DFT results

regular In–O bond near the interface between amorphous InGaZnO₄ and amorphous Al₂O₃ on top of it (3.3 Å into the amorphous InGaZnO4 from interface 2, total charge 0, reaction: In-O + H2 → In-H + H-O) was studied in r2SCAN+rVV10 + transition-state theory with a kT/h prefactor (remark: one path at one site in one model; may include a change elsewhere in the stack; not checked against measurements), where its log10 of the zero-point-corrected forward rate per second (at 125 °C) equals -0.2 and its log10 of the zero-point-corrected forward rate per second (at 400 °C) equals 5.4. Within HSE06 + transition-state theory with a kT/h prefactor, a near-interfacial regular Si-O bond in model 2 of the amorphous SiO₂/InGaZnO₄ stack, both layers being amorphous (0.8 Å into the amorphous SiO2 from interface 2, total charge 0, reaction: Si-O + H2O → Si-OH + H-O) (remark: one path at one site in one model; an end point may not be fully relaxed; more than one step, with one saddle converged; not checked against measurements) is found to have a log10 of the zero-point-corrected forward rate per second (at 125 °C) of -1.3 and a log10 of the zero-point-corrected forward rate per second (at 400 °C) of 4.7. an N dangling bond bonded to two Si, close to the interface of Si₄O₅N₂ on (001) Si (3.7 Å into the amorphous Si4O5N2 from interface 2, total charge 0, reaction: N-H + H′2 → N-H′ + HH′) was studied in HSE06 + transition-state theory with a kT/h prefactor (remark: one path at one site in one model; not checked against measurements), where its log10 of the zero-point-corrected forward rate per second (at 125 °C) equals -29.0, its log10 of the zero-point-corrected forward rate per second (at 400 °C) equals -11.6, its log10 of the zero-point-corrected reverse rate per second (at 125 °C) equals -26.5 and its log10 of the zero-point-corrected reverse rate per second (at 400 °C) equals -10.2. Within r2SCAN + transition-state theory with a kT/h prefactor, a near-interface N dangling bond back-bonded to two Si for Si₃N₄ on polar Al₀.₂₅Ga₀.₇₅N faces (2.7 Å into the amorphous Si3N4 from interface 1, the metal face, (0001), of Al0.25Ga0.75N against Si3N4, total charge 0, reaction: N• + H2 → N-H + H) (remark: one path at one site in one model; the released atom ends up bonded, not free; not checked against measurements) is found to have a log10 of the zero-point-corrected forward rate per second (at 125 °C) of 10.6, a log10 of the zero-point-corrected forward rate per second (at 400 °C) of 11.8, a log10 of the zero-point-corrected reverse rate per second (at 125 °C) of -7.1 and a log10 of the zero-point-corrected reverse rate per second (at 400 °C) of 1.3. Within r2SCAN + transition-state theory with a kT/h prefactor, V_O defect in the interface region of a-HfO₂ on a-In₃GaZn₂O₈ (2.0 Å into the amorphous In3GaZn2O8 from interface 2, total charge +2, reaction: H in the O vacancy + H on a nearby anion → the vacancy + H2) (remark: one path at one site in one model; not checked against measurements) is found to have a log10 of the zero-point-corrected forward rate per second (at 125 °C) of -2.4 and a log10 of the zero-point-corrected forward rate per second (at 400 °C) of 4.1. O-vacancy defect near the interface between GeO₂ and Ge(001) (0.6 Å into the amorphous GeO2 from interface 1, total charge 0, reaction: Ge-Ge + HF → Ge-F + H-Ge) was studied in HSE06 + transition-state theory with a kT/h prefactor (remark: one path at one site in one model; the bonds that change differ from those named; may include a change elsewhere in the stack; not checked against measurements), where its log10 of the zero-point-corrected forward rate per second (at 125 °C) equals 0.8 and its log10 of the zero-point-corrected forward rate per second (at 400 °C) equals 6.0. Within HISS + transition-state theory with a kT/h prefactor, regular Al–O bond near the interface between amorphous SiO₂ and amorphous Al₂O₃ on top of it (0.6 Å into the amorphous Al2O3 from interface 1, total charge 0, reaction: Al-O + H2 → Al-H + H-O) (remark: one path at one site in one model; not checked against measurements) is found to have a log10 of the zero-point-corrected forward rate per second (at 125 °C) of -12.4, a log10 of the zero-point-corrected forward rate per second (at 400 °C) of -1.8, a log10 of the zero-point-corrected reverse rate per second (at 125 °C) of 4.6 and a log10 of the zero-point-corrected reverse rate per second (at 400 °C) of 8.2. Within HISS + transition-state theory with a kT/h prefactor, near-interface Ge dangling bond (back bonds: 2 Ge, 1 O) in Al₂O₃ on Ge(001) (0.3 Å into the Ge from interface 2, the lower (001) face of Ge against Al2O3, total charge +1, reaction: Ge-H → bare Ge + H in a nearby bond) (remark: one path at one site in one model; a route with other bond changes is lower; a carrier stays in the bands, so the reacting atoms have another charge; not checked against measurements) is found to have a log10 of the zero-point-corrected forward rate per second (at 125 °C) of -13.7, a log10 of the zero-point-corrected forward rate per second (at 400 °C) of -2.6, a log10 of the zero-point-corrected reverse rate per second (at 125 °C) of 7.9 and a log10 of the zero-point-corrected reverse rate per second (at 400 °C) of 10.2.